Computed values

6-atom W cluster on the bare α-MoO3(010) surface, lowest heaped or upright form by r²SCAN+rVV10 (remark: may include a change of the surface itself; an atom lies within the surface) -> Bader charge transfer from the cluster to the support (positive when the cluster loses electrons) 7.76 e, total Hirshfeld spin moment of the cluster 0.8 μ_B
cobalt cluster (n = 3) on a bare InP(110) substrate, lowest form found, including any reaction with the surface by r²SCAN+rVV10 (remark: may include a change of the surface itself; an atom lies within the surface; it reacts with the surface, and a lower structure may well be missing) -> Bader charge transfer from the cluster to the support (positive when the cluster loses electrons) 0.98 e